Simulation summary

Task: estimate the r²SCAN result for tetragonal EuNi$_2$Si$_2$ (space group I4/mmm, no. 139).
Answer: field gradient Vzz (Eu) -2.61 ×10²¹ V/m², field gradient's asymmetry (Eu) 0.06, quadrupole coupling size (Eu) 57.0 MHz, highest NQR line (Eu) 17.1 MHz, field gradient Vzz (Ni) -0.56 ×10²¹ V/m² and field gradient's asymmetry (Ni) 0.09

Q: What does r²SCAN give for Sc2NbRh5 (space group Pbam)?
A: The field gradient Vzz (Sc) is 0.52 ×10²¹ V/m², the field gradient's asymmetry (Sc) is 0.06, the quadrupole coupling size (Sc) is 2.75 MHz, the highest NQR line (Sc) is 0.590 MHz, the field gradient Vzz (Nb) is -3.45 ×10²¹ V/m² and the field gradient's asymmetry (Nb) is 0.86.